DFT results

With r2SCAN shifted to the HSE06 gap, we obtain for orthorhombic Cd2MgO4Zn (space group No. 74) a refractive index na at 589 nm of 2.16, a refractive index nb at 589 nm of 2.17 and a c-axis refractive index at 589 nm of 2.17.
Calculations on tetragonal Ga4NiRh3Y2 (space group No. 115) with DFT (r2SCAN) yield a formation energy of -0.8 eV per atom.
Calculations on cubic CoMnRhSb (space group No. 216) with DFT (r2SCAN) yield a volume-normalized absorption cross section of a small nanosphere in water (400–700 nm) of 10 μm²/μm³ and a volume-normalized absorption cross section of a small nanosphere in water (700–1350 nm) of 9.8 μm²/μm³.
Calculations on orthorhombic Cs5F9Pa (space group No. 36) with DFT (r2SCAN) yield an average QTAIM charge of Cs of 0.91 e, an average QTAIM charge of Pa of 2.92 e and an average QTAIM charge of F of -0.83 e.